{"formula": "Ga2In2P3As", "sg": "Cmm2", "case": "P1 order", "xc": "DFT-r2SCAN", "energy relative to the Cmm2 ordering [meV/atom]": 0.002}